Computed values

We ran r²SCAN on the (100) surface of Li (Fm-3m) and found that its H₂O adsorption energy ΔE_ads in the molecular state from r2SCAN is -0.66 eV. When the (0001) face of ZrAuZn (P6₃/mmc) is calculated with r²SCAN, the H₂O adsorption energy ΔE_ads in the molecular state from r2SCAN is -1.04 eV. We ran r²SCAN on the (121) face of Co₄Zn (I4/m) and found that its H₂O adsorption energy ΔE_ads in the molecular state from r2SCAN is -0.44 eV. We ran r²SCAN on the (011) face of ErUTe₄ (Imm2) and found that its H₂O adsorption energy ΔE_ads in the molecular state from r2SCAN is -0.80 eV. When the (110) face of RhSn₂ (I4/mcm) is calculated with r²SCAN, the H₂O adsorption energy ΔE_ads in the molecular state from r2SCAN is -0.22 eV. We ran r²SCAN on the (121) surface of FeIr4 (I4/m) and found that its H₂O adsorption energy ΔE_ads in the molecular state from r2SCAN is -0.58 eV. When the (111) surface of NpNi4Pt (F-43m) is calculated with r²SCAN, the H₂O adsorption energy ΔE_ads in the molecular state from r2SCAN is -0.90 eV. When the (100) face of Ga₃TeS₃ (I4̄3m) is calculated with r²SCAN, the H₂O adsorption energy ΔE_ads in the molecular state from r2SCAN is -0.73 eV. When the (112) face of La₃Pt₄In₇ (C2/m) is calculated with r²SCAN, the H₂O adsorption energy ΔE_ads in the molecular state from r2SCAN is -0.88 eV. When the (111) face of YRu₂B₂ (Fddd) is calculated with r²SCAN, the H₂O adsorption energy ΔE_ads in the molecular state from r2SCAN is -1.12 eV. When the (100) surface of NbW7 (P4/mmm) is calculated with r²SCAN, the H₂O adsorption energy ΔE_ads in the molecular state from r2SCAN is -0.85 eV. We ran r²SCAN on the (100) face of B20 RhSn and found that its H₂O adsorption energy ΔE_ads in the molecular state from r2SCAN is -0.33 eV. When the (211) face of YCu₄Ge₂ (P4₂/mnm) is calculated with r²SCAN, the H₂O adsorption energy ΔE_ads in the molecular state from r2SCAN is -1.08 eV. When the (101) surface of L10 MnGa (P4/mmm) is calculated with r²SCAN, the H₂O adsorption energy ΔE_ads in the molecular state from r2SCAN is -0.36 eV. We ran r²SCAN on the (201) face of Ti₃Rh₅ (Pbam) and found that its H₂O adsorption energy ΔE_ads in the molecular state from r2SCAN is -1.01 eV. When the (110) face of Ta₂Mo₃ (I4/mmm) is calculated with r²SCAN, the H₂O adsorption energy ΔE_ads in the molecular state from r2SCAN is -0.76 eV.